Computed values

gaseous AlCl3(PMe3)⁺, doublet, cation of: trichloro(trimethylphosphine)aluminium / ωB97X-D3(BJ) / Al Hirshfeld charge: 0.47 e / Hirshfeld (stockholder) charge of each Cl atom: -0.13 e / Hirshfeld charge on the trimethylphosphine ligand: 0.93 e / Hirshfeld spin density on Al: 0.07 / Hirshfeld spin density on each chlorine atom: 0.06 / PMe3 Hirshfeld spin population: 0.76